DFT results

Within PBEsol, at the excited state's structure, Ca2Si5N8 (#9) is found to have a depth of the Ce³⁺ 5d level below the conduction band minimum of 0.92 eV.
Within DFT-r2SCAN, Hf2MgCaO6 (#137) is found to have a shear modulus G of 106 GPa and an elastic modulus (E) of 267 GPa.
Na2Ba3Bi2Zn2Zr2O7 (I4/mmm) was studied in r2SCAN, with faces that a learned potential relaxed and DFT didn't, where its E_form of a 5 nm particle from MLFF-relaxed slabs not re-relaxed in DFT equals -2.268 eV/atom.
Within DFT-r2SCAN, Bi3O4Cl (I23) is found to have a shear modulus G of 22 GPa and an elastic modulus (E) of 56 GPa.